First-principles data

* Sc6Sn2N (space group No. 225): SevenNet-0 (machine-learned potential) shear modulus (VRH average) 13.12 GPa, VRH Young's modulus 37.40 GPa, stiffness matrix element C11 90.41 GPa, stiffness matrix element C12 79.70 GPa, stiffness matrix element C44 23.54 GPa, polycrystalline Poisson's ratio ν (Hill average) 0.425
* Nb2Zn (space group No. 129): MACE-MPA-0 (machine-learned potential) shear modulus (VRH average) 37.78 GPa, VRH Young's modulus 103.8 GPa, stiffness matrix element C11 200.3 GPa, stiffness matrix element C12 120.8 GPa, stiffness matrix element C13 100.7 GPa, stiffness matrix element C33 194.4 GPa
* MgCaTe2 (space group No. 123): PBEsol+D3 shear modulus (VRH average) 29.94 GPa, VRH Young's modulus 74.07 GPa, stiffness matrix element C11 84.74 GPa, stiffness matrix element C12 36.30 GPa, stiffness matrix element C13 18.64 GPa, stiffness matrix element C33 105.8 GPa
* Cu2HgSnS2Te2 (space group No. 42): MACE-MPA-0 (machine-learned potential) shear modulus (VRH average) 14.54 GPa, VRH Young's modulus 39.42 GPa, highest zone-center phonon frequency of the computed cell 258.3 cm-1, polycrystalline Poisson's ratio ν (Hill average) 0.356, longitudinal sound velocity vl (polycrystalline) 3.287 km s⁻¹, vt (polycrystal) 1.555 km s⁻¹
* TlInRuH6 (space group P312): r2SCAN shear modulus (VRH average) 18.44 GPa, VRH Young's modulus 48.63 GPa, stiffness matrix element C11 103.2 GPa, stiffness matrix element C12 61.91 GPa, stiffness matrix element C13 16.79 GPa
* ordered In0.5Ga0.5Se (space group No. 15): PBEsol shear modulus (VRH average) 14.12 GPa, VRH Young's modulus 34.66 GPa, polycrystalline Poisson's ratio ν (Hill average) 0.228, longitudinal sound velocity vl (polycrystalline) 2.634 km s⁻¹, vt (polycrystal) 1.564 km s⁻¹, Debye temperature ΘD from the average sound velocity 177.2 K
* SrAlGaGe2O8 (space group No. 143): PBEsol shear modulus (VRH average) 24.89 GPa, VRH Young's modulus 68.20 GPa, highest zone-center phonon frequency of the computed cell 1030 cm-1, polycrystalline Poisson's ratio ν (Hill average) 0.370, longitudinal sound velocity vl (polycrystalline) 5.540 km s⁻¹, vt (polycrystal) 2.518 km s⁻¹
* In2Ga5Sb4As3 (space group Cm): PET-OMAD-S (machine-learned potential) shear modulus (VRH average) 26.56 GPa, VRH Young's modulus 67.92 GPa, polycrystalline Poisson's ratio ν (Hill average) 0.279, calculated Vickers hardness (empirical relation) 4.011 GPa, longitudinal sound velocity vl (polycrystalline) 3.943 km s⁻¹, vt (polycrystal) 2.184 km s⁻¹
* TiV2Sb (space group No. 40): PET-OMat-S (machine-learned potential) shear modulus (VRH average) 52.96 GPa, VRH Young's modulus 140.9 GPa, polycrystalline Poisson's ratio ν (Hill average) 0.330, longitudinal sound velocity vl (polycrystalline) 5.426 km s⁻¹, vt (polycrystal) 2.731 km s⁻¹, Debye temperature ΘD from the average sound velocity 362.8 K
* ordered Mg0.5Zn0.5S0.25Te0.5Se0.25 (space group No. 6): PET-OMAD-S (machine-learned potential) shear modulus (VRH average) 18.00 GPa, VRH Young's modulus 47.96 GPa, polycrystalline Poisson's ratio ν (Hill average) 0.332, longitudinal sound velocity vl (polycrystalline) 4.084 km s⁻¹, vt (polycrystal) 2.047 km s⁻¹, Debye temperature ΘD from the average sound velocity 229.7 K
* CaZnC2N4 (space group R-3m), 1 + 1 superlattice: PET-OMat-S (machine-learned potential) shear modulus (VRH average) 16.27 GPa, VRH Young's modulus 45.77 GPa, stiffness matrix element C11 84.10 GPa, stiffness matrix element C12 65.97 GPa, stiffness matrix element C13 59.43 GPa, stiffness matrix element C33 272.3 GPa
* CrB3 (space group No. 166): r2SCAN shear modulus (VRH average) 202.2 GPa, VRH Young's modulus 485.1 GPa, stiffness matrix element C11 608.1 GPa, stiffness matrix element C12 159.4 GPa, stiffness matrix element C13 159.6 GPa, stiffness matrix element C33 336.7 GPa